DFT results

r2SCAN+rVV10 predicts that a RbI(100)/B$_{6}$O(01$\bar{1}$2) junction has a work of separation of 0.611 J/m2, a smallest cross-interface atomic separation of 2.38 Å and a dipole potential step across the interface of -2.22 eV.
r2SCAN+rVV10 predicts that a Fe$_{3}$C(010)/LaZn(111) junction has a work of separation of 3.17 J/m2, a smallest cross-interface atomic separation of 2.50 Å and a work function difference (film minus the substrate) of 0.889 eV.
r2SCAN+rVV10 predicts that a Sr$_{3}$Ti$_{2}$O$_{7}$(001)/SrTiO$_{3}$(100) junction has a work of separation of 2.91 J/m2, a smallest cross-interface atomic separation of 1.95 Å and a dipole potential step across the interface of -2.59 eV.
r2SCAN+rVV10 predicts that Fm-3m HoTe(100) on P63/mmc Ru(0001) has a work of separation of 2.58 J/m2, a smallest cross-interface atomic separation of 2.62 Å and a work function difference (film minus the substrate) of -1.91 eV.